Calculated properties

Q: What does HSE06 on r²SCAN geometries give for a recoiling Sb atom in GaSb [F-43m] (bonded to 4 Ga, 144-atom cell at 0 K, kicked about 3° off [-1-1-1], 3° from pointing at a bonded neighbour, on a line that passes 0.1 Å from the Ga atom 2.6 Å ahead, one trajectory after a recoil of 8.29 eV) (remark: not checked against measurements)?
A: The E_stored (relaxed defect configuration) is 4.65 eV.

Q: What does DFT (r2SCAN) give for a recoiling Al atom in AlF3 (α-AlF3 structure, bonded to 6 F, 176-atom cell at 0 K, kicked along [1 -0.81 -0.19 0.09], 38° from pointing at a bonded neighbour, on a line that passes 1.0 Å from the F atom 3.4 Å ahead, one trajectory after a recoil of 42.8 eV) (remark: not checked against measurements)?
A: The E_stored (relaxed defect configuration) is 5.42 eV.

Q: What does RPBE on r²SCAN geometries give for the nitrogen recoil atom in Si2N2O (sinoite phase, lattice parameters c < b < a, knock-on atom bound to 3 Si, supercell of 200 atoms at 0 K, launched with 17.2 eV in the [-0.36 -1 0.1] direction, 69° from head-on toward a bonded neighbour, O atom 4.1 Å ahead and 0.2 Å off the launch line, single run) (remark: not checked against measurements)?
A: The E_stored (relaxed defect configuration) is 9.14 eV.

Task: estimate the PBEsol on r²SCAN geometries result for the phosphorus recoil atom in InP [F-43m, no. 216] (E_PKA = 17.2 eV, one run, T = 0 K, 144 atoms, CN = 4 (In), initial velocity ≈3° off [110] and 33° off the PKA→bonded neighbor vector, impact parameter b = 0.2 Å to P 4.2 Å ahead) (remark: not checked against measurements).
Answer: E_stored (relaxed defect configuration) 4.72 eV

Q: What does PBEsol on r²SCAN geometries give for the arsenic recoil atom in InGaAs2 (CuAu-ordered zinc blende, struck atom bonded to 2 Ga and 2 In, 144-atom supercell at 0 K, kick about 3° off [1-11] and 5° off the nearest bond, aimed 0.2 Å wide of the Ga atom 2.5 Å ahead, single trajectory following a 9.95 eV recoil) (remark: not checked against measurements)?
A: The E_stored (relaxed defect configuration) is 3.92 eV.

Q: What does DFT (r2SCAN) give for the oxygen recoil atom in InGaZnO4 (layered Ga/Zn-ordered phase, axes b < a < c, first shell 2 Ga and 2 Zn, N = 182, 0 K, initial velocity along [0.39 -1 -0.17], 62° from the nearest neighbour bond, O atom 4.2 Å along the track at 0.5 Å impact parameter, one trajectory, recoil energy 14.3 eV) (remark: not checked against measurements)?
A: The E_stored (relaxed defect configuration) is 6.19 eV.

Q: What does PBEsol on r²SCAN geometries give for a recoiling Te atom in Sb2Te3 (tetradymite structure, bonded to 3 Sb, 140-atom cell at 0 K, at r2SCAN+rVV10's lattice, kicked along [0.93 -1 0.07 -0.01], 36° from pointing at a bonded neighbour, on a line that passes 1.8 Å from the Sb atom 2.4 Å ahead, one trajectory after a recoil of 8.29 eV) (remark: not checked against measurements)?
A: The E_stored (relaxed defect configuration) is 2.81 eV.

Task: estimate the HSE06 on r²SCAN geometries result for the nitrogen recoil atom in BN (hexagonal BN structure, bonded to 3 B, 192-atom cell at 0 K, at r2SCAN+rVV10's lattice, kicked about 3° off [11-20], 33° from pointing at a bonded neighbour, on a line that passes 0.1 Å from the N atom 2.5 Å ahead, one trajectory after a recoil of 32.6 eV) (remark: not checked against measurements).
Answer: E_stored (relaxed defect configuration) 10.32 eV

Task: estimate the r²SCAN molecular dynamics result for the nitrogen recoil atom in Si3N4 (β-Si3N4, PKA on a threefold axis and bonded to 3 Si, 182-atom supercell, 0 K, recoil direction ~3° from [-1010], 50° from the direction to a bonded neighbor, impact parameter 1.3 Å with the Si atom 1.1 Å ahead) (remark: not checked against measurements).
Answer: stored defect energy after relaxation (18.8 eV PKA) 6.24 eV

Q: What does HSE06 on r²SCAN geometries give for the tungsten recoil atom in WSe2 (2H polytype, 6-fold Se-coordinated, 150-atom supercell at 0 K, r2SCAN+rVV10 lattice constants, recoil along [-0.32 1 -0.68 -0.47], 16° from the nearest bond direction, impact parameter 0.7 Å to the Se atom 2.4 Å ahead, single trajectory at a 29.7 eV recoil) (remark: not checked against measurements)?
A: The E_stored (relaxed defect configuration) is 9.14 eV.

Q: What does RPBE on r²SCAN geometries give for the oxygen recoil atom in HfO2 (baddeleyite-type monoclinic phase with a < b < c and β = 99°, 192-atom cell, T = 0 K, one run, primary knock-on atom bonded to 4 Hf, launched with 42.8 eV at ~3° off [100] and 61° from head-on with a bonded neighbour, aimed to miss the O atom 2.8 Å ahead by 1.1 Å) (remark: not checked against measurements)?
A: The E_stored (relaxed defect configuration) is 5.46 eV.

Task: estimate the RPBE on r²SCAN geometries result for a recoiling Sb atom in AlSb [F-43m] (bonded to 4 Al, 144-atom cell at 0 K, kicked about 3° off [-1-1-1], 3° from pointing at a bonded neighbour, on a line that passes 0.1 Å from the Al atom 2.7 Å ahead, one trajectory after a recoil of 10.9 eV) (remark: not checked against measurements).
Answer: E_stored (relaxed defect configuration) 3.88 eV

Task: estimate the RPBE on r²SCAN geometries result for the sulfur recoil atom in WS2 (2H, 3-fold W-coordinated PKA, 150 atoms, T = 0 K, r2SCAN+rVV10 lattice constants, PKA direction [0.8 -1 0.2 -0.14] at 60° to a bond, impact parameter 1.4 Å on the S atom 2.8 Å ahead, one run, E_PKA = 14.3 eV) (remark: not checked against measurements).
Answer: E_stored (relaxed defect configuration) 6.37 eV

Task: estimate the RPBE on r²SCAN geometries result for the nitrogen recoil atom in GaN [P63mc, no. 186] (wurtzite, coordinated by 4 Ga, 192-atom supercell at 0 K, recoil direction about 3° from [11-20] and 38° from the direction to a bonded neighbor, impact parameter 0.2 Å with the N atom 3.2 Å ahead, single trajectory at a recoil energy of 15.7 eV) (remark: not checked against measurements).
Answer: E_stored (relaxed defect configuration) 7.01 eV